First-principles data

compound & space group & system & functional & remark & result \\
\hline
Y+Mo co-substituted Hf$_{0.5}$Zr$_{0.5}$O$_2$ with the tetragonal P42/nmc structure (cation-site fractions: 12.5% Y, 6.25% Mo) & - & stress-free, one quasi-random Hf13Zr13Y4Mo2O64 cell & HSE06 on r2SCAN+rVV10 geometries & not checked against measurements; the tetragonal cell is distorted, and is tetragonal only on average & E$_{HOMO}$ − E$_{HOMO}$(polar Pca2_1 phase), anion-aligned -0.10 eV; E$_{CBM}$ − E$_{CBM}$(polar Pca21 phase), aligned at the anions 0.45 eV \\
the reaction TiI4* → TiI3* + I* on Si-terminated C54-TiSi2(111) precovered with 5.9 I per nm² & - & 1.36 nm² cell & optB88-vdW//rev-vdW-DF2 & the same calculation in rev-vdW-DF2 missed its lab check on clean surfaces' barriers; the layer has a lower arrangement that the search missed; the surface itself rearranges; only an estimate, as no saddle converged; it binds differently on the clean surface; the clean surface's value is doubtful & coverage-induced shift of the transition-state energy from its clean-surface value, both relative to the gas phase 3.51 eV \\
a free-standing (001) film of 6 cation layers cut from polar orthorhombic (Pca21) ZrO2 & - & polar axis c, 1×2 cell, with 2 × (OH⁻ added on the positive face and H⁺ added on the negative face), doped with 1 Be for Zr and 1 O vacancy per 53 Å² cell, dopants in the middle layers & r2SCAN+rVV10 & not checked against measurements & mean bond-vector displacement upon doping in cation plane 1, counted from the positive polarization face 0.02 Å; mean bond-vector displacement upon doping in cation plane 2, counted from the positive polarization face 0.04 Å; mean bond-vector displacement upon doping in cation plane 3, counted from the positive polarization face 0.18 Å; mean bond-vector displacement upon doping in cation plane 4, counted from the positive polarization face 0.56 Å; mean bond-vector displacement upon doping in cation plane 5, counted from the positive polarization face 0.55 Å; mean bond-vector displacement upon doping in cation plane 6, counted from the positive polarization face 0.49 Å \\
W on Hf's site near the interface of amorphous HfO2 on monolayer WSe2 & - & 1.8 Å into the amorphous HfO2 from interface 1, at a site bonded to 5 O & r2SCAN+rVV10 & one site in one model; includes a wider rearrangement of the stack; not converged with the cell's size; the same calculation in HSE06 missed its lab check & U_eff (q = 0) 0.04 eV; U_eff (q = -1) 0.21 eV \\
unsupported ultrathin film of rutile-phase TiO$_2$ (P42/mnm) consisting of 6 cation planes parallel to (110) & - & 2×1 cell, bare, doped with 1 Be for Ti and 1 O vacancy per 38 Å² cell, dopants in the outermost cation layer & r2SCAN+rVV10 & this method missed its lab check & segregation energy per Be atom from the film center, negative if favored -0.737 eV per Be \\
gas-phase proton-transfer reaction MoOCl$_4$ + CH$_3$SH → MoO(CH$_3$S)Cl$_3$ + HCl & - & - & transition-state theory with Eckart tunneling on PW6B95-D3(BJ)//ωB97X-D3(BJ) & the same calculation in ωB97M-V missed its lab check on rates & log10 of the bimolecular rate constant in cm³/(molecule·s) at 100 °C (high-pressure limit) -16.1; log10 of the bimolecular rate constant in cm³/(molecule·s) at 200 °C (high-pressure limit) -15.7; log10 of the bimolecular rate constant in cm³/(molecule·s) at 300 °C (high-pressure limit) -15.5; log10 of the bimolecular rate constant in cm³/(molecule·s) at 400 °C (high-pressure limit) -15.3 \\
GeSe with an amorphous structure & - & reaction Ge-Se + H2O → Ge-OH + H-Se of one molecule with one Ge-Se bond, at one 2.37 Å bond picked as typical, with the attacked Ge bonded to 2 Se and 2 Ge, and the leaving Se to 2 Ge at an angle of 107° to the bond & r2SCAN+rVV10 & not checked against measurements; a learned potential made the glass; other bonds change too & energy of the pre-reaction complex relative to the gas-phase molecule and the bare glass 0.50 eV \\
wurtzite ZnO & P63mc & Pt on Zn's site, neutral, 2 unpaired electrons, Pt relaxed off the site & HSE06 hybrid DFT & - & smallest eigenvalue of the on-site force-constant matrix of Pt 7.9 eV/Å²; intermediate principal value of the onsite force-constant tensor Φ$_{ii}$ of the platinum atom 9.7 eV/Å²; largest eigenvalue of the on-site force-constant matrix of Pt 14.5 eV/Å² \\
Si2N2O & Cmc21 & Sc on Si's site, charge +1, spin 1, about C1 symmetry, nucleus: Sc with 1 O at 1.85 Å and 4 N at 1.97 to 2.87 Å, part of the defect, 2.17 Å from the atom with the most spin & r2SCAN on HSE06 geometries & transition-metal guests' couplings missed their lab check & Fermi contact hyperfine coupling of ⁴⁵Sc -16.2 MHz; ⁴⁵Sc dipolar hyperfine coupling constant T (A$_∥$ = a$_{iso}$ + 2T) 0.79 MHz \\
alpha-Al$_2$O$_3$ & R-3c & Hf atom occupying an Al lattice site ($\mathrm{Hf_{Al}}$), charge -1 & DFT (PBEsol) & - & d(Hf–O) for the 3 closest O atoms 2.01 Å; spring constant along the Hf–O axis for each of the 3 nearest O atoms 13.2 eV/Å²; Hf–O distance (4th to 6th nearest O atoms) 2.21 Å; bond-stretching force constant k between Hf and its 4th through 6th closest O atoms 4.3 eV/Å² \\
wurtzite GaN & P63mc & Sb on Ga's site, charge +1, 1 unpaired electron, no free-carrier scattering, 1e20 defects/cm³, 300 K, relaxation-time approximation & PBEsol (partly with r2SCAN force constants) + T-matrix and Boltzmann transport & the same calculation in r2SCAN missed its lab check on dopants that give free carriers; the defect's scattering is probably a little low; leaves out scattering by the defect's spin or reorientation & upper cutoff frequency for 50% of the cumulative phonon thermal conductivity 4.2 THz; phonon MFP Λ at κ$_{cum}$/κ$_L$ = 50% 140 nm \\
Ru & P6$_3$/mmc & Cu on one Ru site paired with Cl displaced from the center of a second, vacant Ru site, 96-site supercell, 2.73 Å apart, on lattice sites 2.65 Å apart, sharing 2 host neighbours, Cl beside 4 Ru & r2SCAN meta-GGA & - & nearest Cl–Ru separation 2.33 Å; offset Δr(Cl) from the lattice site 0.55 Å \\
ordered Hf$_{0.5}$Zr$_{0.5}$O$_2$ & Pc & Si atom occupying a Hf lattice site complexed with an O vacancy ($\mathrm{Si_{Hf}}$–$\mathrm{V_{O}}$), on the O site with 2 Hf + 1 Zr neighbours at a mean 2.11 Å, net spin 0 μB at charge +2 and 1 μB at charge +1 & HSE06 hybrid DFT & one charge is never the lowest (negative U); such values missed their lab check & lattice relaxation energy in charge state +2, starting from the relaxed structure of charge state +1 1.25 eV; mean number of phonons emitted (Huang–Rhys factor) on relaxing in charge state +2 from the charge +1 geometry 43; effective phonon energy ħΩ in charge state +2, along the +2/+1 configuration coordinate 25 meV; lattice relaxation energy in charge state +1, starting from the relaxed structure of charge state +2 1.16 eV; mean number of phonons emitted (Huang–Rhys factor) on relaxing in charge state +1 from the charge +2 geometry 38; effective phonon energy ħΩ in charge state +1, along the +2/+1 configuration coordinate 26 meV \\
Ni impurity at the Σ9 (114)[1-10] symmetric tilt grain boundary in face-centered cubic Cu & - & one solute atom per 1.08 nm² & DFT (PBEsol) & the same calculation in r2SCAN missed its lab check & minimum segregation energy over all sites, relative to a substitutional site in bulk Cu (negative if bound) 0.01 eV \\
Fe at the coincidence interface of Cu(111) with bcc Ta(110) & - & one solute atom per 0.78 nm², matched at 14:10 surface cells, rotated by 10.2°, Ta strained by 3.1% and -2.7% & RPBE & the same calculation in r2SCAN missed its lab check; an idealized interface, with no sites tried inside the Ta; the conductor would break within itself first & Δ(2γ_int) per solute atom in the Rice-Wang model, solute on the Cu fracture surface (negative = embrittling) 0.32 eV \\
HfN & Fm-3m & vacancy-mediated migration of Os, on N's site, paired with a vacancy of N & r2SCAN meta-GGA & - & Bader atomic charge of osmium in the transition-state configuration -2.25 e; local magnetic moment on Os in the transition state 0 μB; relaxation volume at the saddle point 25.3 Å3; shortest Os-Hf interatomic distance at the saddle point 2.42 Å \\
a-In-Ga-O (cation ratio In:Ga = 1:1) & - & In atom (bonded to 6 O; to 5 O without the defect; 2.46 Å from the defect) at interstitial H (charge +1; as a hydroxyl; nearest metals In at 2.5 Å, In at 2.6 Å, In at 2.7 Å, Ga at 2.8 Å and Ga at 2.8 Å) & HSE06 on r2SCAN geometries & such values missed their lab check, which had only other elements; a learned potential made the glass; includes a lasting rearrangement of the glass; the sign means little, as η is near 1 & C_Q (e²qQ/h) of ¹¹⁵In -203 MHz \\
aqueous complexation reaction [Ce(H$_2$O)$_8$]³⁺ + C$_3$H$_6$NO$_3$⁻ = [Ce(C$_3$H$_6$NO$_3$)(H$_2$O)$_6$]²⁺ + 2 H$_2$O & - & ligand, in any protonation state: L-serinate & PBE0-D3(BJ)/SMD//B3LYP-D4 with no outer waters & the same calculation in ωB97M-V/SMD missed its lab check; the method's mean absolute error on like measurements is 10.0 log units & base-10 logarithm of the binding constant K at 25 °C 10.8 \\
glassy In$_2$O$_3$ & - & O atom (neighbours In at 2.08 Å (which has 5 O), In at 2.18 Å (5 O), In at 2.19 Å (5 O), In at 2.27 Å (5 O); 2.58 Å from the defect) at an O vacancy holding one H (charge +1; as H on metal; the missing O was bonded to 4 In; nearest metals In at 1.9 Å, In at 2.2 Å, In at 2.2 Å, In at 2.7 Å and In at 3.4 Å) & r2SCAN meta-GGA & such values missed their lab check; a learned potential made the glass & electric quadrupole coupling constant C_Q of the O-17 nucleus -1.34 MHz; quadrupolar asymmetry 0.44 \\
(0001)-oriented β-Si$_3$N$_4$ with 6.0 NH$_2$ and 6.0 NH surface species per nm² & - & loss peak (mostly the N-H stretch of hydrogen-bonded NH2 bonded to Si) in the infrared difference spectrum (after less before, reacting groups only, field normal to the surface, 20 cm-1 line width) of the step N-HfCl(NH2)2* + NH3 → N-Hf(NH2)3* + HCl (earlier: HfCl4 binds at N-H and loses Cl as HCl, then NH3 replaces the grafted group's Cl with NH2, releasing HCl (twice)), 1.5 nm² cell & r2SCAN+rVV10 & not checked against measurements; the product may have lower forms & IR intensity loss per cell (equivalent single line of the same peak height) 24 km/mol \\
Ta & Im-3m & Ru on Ta's site at the ⟨100⟩ edge dislocation, Burgers vector ⟨100⟩, line along ⟨011⟩, glide plane (011), one defect per 9.3 Å of line & DFT (PBEsol) & the same calculation in r2SCAN missed its lab check & E$_b$ to the dislocation, positive if attractive 0.70 eV \\
initially bare Au(111), after adsorbing 3.4 O per nm² & - & 0.87 nm² cell & r2SCAN+rVV10 & a rebuilt layer, which a real surface needn't reach; from a provisional projection & mean O-Au ICOHP for added O bonded to 3 Au -2.79 eV; mean BO(O–Au) by ICOBI, added O bonded to 3 Au 0.38 \\
monoclinic Ga$_2$O$_3$ & - & vanadium atom occupying a Ga lattice site, charge +1, spin 1/2, on the Ga site with 6 O at a mean 2.00 Å, about Cs symmetry, nucleus: Ga with 4 O at 1.82 to 1.89 Å, 3.34 Å from the atom with the most spin, mean of 2 alike & DD-PBE0 on HSE06 geometries & the isotropic part lacks core polarization & isotropic hyperfine parameter a(⁶⁹Ga) 5.31 MHz; anisotropic part (A∥ − a$_{iso}$)/2 of the ⁶⁹Ga hyperfine interaction 0.40 MHz \\
In-Ga-Zn oxide (amorphous, 1:2:1 metal atomic ratio) & - & Zn atom (bonded to 4 O; 2.87 Å from the defect) at interstitial H (charge +1; as a hydroxyl; nearest metals In at 2.6 Å, Zn at 2.7 Å, In at 2.8 Å, Zn at 2.9 Å and In at 3.0 Å) & HSE06 on r2SCAN geometries & such values missed their lab check; a learned potential made the glass; the sign means little, as η is near 1 & C_Q(⁶⁷Zn) -15.4 MHz \\